Computed values

Q: What does r2SCAN+rVV10//rev-vdW-DF2 give for the reaction Hf(CH3O)(MeCp)2(CH3)(NH3)* → Hf(CH3O)(MeCp)2(CH3)(NH2)* + H* on Hf/N-terminated HfN(100) (remark: the same calculation in rev-vdW-DF2 missed its lab check; the barrier may be too low, as DFT didn't follow the whole path; the barrier may be far too high, as the path may not begin at the reactant's lowest pose)?
A: The activation energy from the adsorbed reactant is 2.25 eV.

Task: estimate the ωB97M-V//ωB97X-D3(BJ) result for the reaction of Sn(CH₃)₄ with HI to form Sn(CH₃)₃I and CH₄ in the gas phase.
Answer: ΔHr(T = 298 K) -143.6 kJ mol⁻¹, molar Gibbs energy change on reaction at 100 °C and a pressure of 1 bar -143.7 kJ mol⁻¹, molar Gibbs energy change on reaction at 200 °C and a pressure of 1 bar -143.4 kJ mol⁻¹, molar Gibbs energy change on reaction at 300 °C and a pressure of 1 bar -142.9 kJ mol⁻¹ and molar Gibbs energy change on reaction at 400 °C and a pressure of 1 bar -142.3 kJ mol⁻¹

Task: estimate the rev-vdW-DF2 result for CFO* → CF* + O* on Ir(100).
Answer: oxygen-carbon distance in the activated complex (bond being broken) 1.98 Å, modulus of the imaginary harmonic frequency of the transition structure on a rigid slab 458 cm-1, net adsorbate charge at the transition state from Bader analysis -0.84 e and ZPE correction to Ea,fwd -0.06 eV

Task: estimate the optB88-vdW//rev-vdW-DF2 result for W(CH₃)₆* on Si-terminated tetragonal WSi₂(112) with H* preadsorbed at 7.2 nm⁻² (1.24 nm² of surface per periodic cell) (remark: the same calculation in rev-vdW-DF2 missed its lab check on clean surfaces).
Answer: adsorption energy E_ads (negative = bound) -0.82 eV and adsorption energy difference from the bare surface (positive if weaker) -0.09 eV

Task: estimate the r2SCAN result for an In atom (bonded to 6 O; 3.40 Å from the defect) at interstitial H (charge +1; as a hydroxyl; nearest metals Ga at 2.4 Å, In at 2.6 Å, In at 2.7 Å, In at 3.4 Å and In at 3.6 Å) in amorphous In-Ga oxide (In:Ga = 3:1) (remark: not checked against measurements; a learned potential made the glass; without the cell's charged background, about 0.2 eV higher per unit of positive charge; with the core hole its sign may differ).
Answer: initial-state ΔBE(In 1s) vs. the In mean in the defect-free film 0.10 eV and ΔEB(In 1s, initial state) with respect to the same site in the defect-free cell 0.06 eV

Q: What does r2SCAN give for an O atom (bonded to 1 In and 3 Zn at 1.89 to 2.14 Å) in amorphous indium zinc oxide with an atomic In:Zn ratio of 2:1 (no defects, quench #6) (remark: such values missed their lab check; a learned potential made the glass)?
A: The ¹⁷O C_Q is 2.08 MHz and the η (EFG) is 0.27.

Task: estimate the RPBE//rev-vdW-DF2 result for H₂O₂* → OOH* + H* on Ni(111) (remark: only an estimate, as no saddle converged; a reactant or product has no intact minimum; further bonds break past the saddle).
Answer: activation energy from the adsorbed reactant 0.72 eV and ETS relative to the gas-phase reactant 0.68 eV

Q: What does rev-vdW-DF2 give for an ordered monolayer of the silanetriol C2H8O3Si (O-H* + R-Si(OH)3 → O-Si(OH)2R* + H2O, R = ethyl) on 4H-SiC(0001), with one OH on each top Si atom (remark: this kind of calculation missed its lab check; on the hexagonally stacked one of this polytype's two terraces; the silanes aren't cross-linked)?
A: The most stable coverage by energy per molecule (among 3.49, 4.07 and 4.88) is 3.49 molecules/nm².

Task: estimate the ωB97M-V//ωB97X-D3(BJ) result for gaseous GeF(hmds) (name: (bis(trimethylsilyl)amido)fluorogermanium).
Answer: energy change of the cation on relaxation from the neutral geometry -0.75 eV and energy change on structural relaxation of the anion after vertical electron attachment -0.40 eV

Q: What does RPBE give for Mn substituting for Si at the coincidence interface of tetragonal WSi2(110) with Si-terminated 3C-SiC(111) (one solute atom per 0.71 nm², matched at 4:9 surface cells, rotated by 0.2°, SiC strained by -1.7% and -2.5%) (remark: the same calculation in r2SCAN missed its lab check; an idealized interface, with no sites tried inside the SiC)?
A: The change in Griffith work of interfacial separation per solute atom (Rice-Wang, negative if embrittling), solute on the WSi₂ fracture surface is -0.42 eV.

Task: estimate the r2SCAN+rVV10 result for the reaction Cl(g) + H* → HCl(g) (abstraction by a radical) at a surface C atom on H-covered diamond(001)-2×1 (cell cross-section 1.01 nm² parallel to the surface) (remark: not checked against measurements).
Answer: adsorption energy before reaction (negative if bound) -0.89 eV and net reaction energy including product desorption, from separated reactants to separated products -0.03 eV

Task: estimate the optB88-vdW on rev-vdW-DF2 geometries result for an ordered monolayer of the thiol C6HF5S (R-SH → RS* + ½ H2, R = pentafluorophenyl) on clean TiN(100) surface (remark: not checked against measurements; a small difference, which magnifies errors).
Answer: differential reaction energy per molecule from 2.80 to 3.20 molecules/nm² (negative = favorable) -1.5 eV and differential reaction energy per molecule from 3.20 to 3.74 molecules/nm² (negative = favorable) -1.9 eV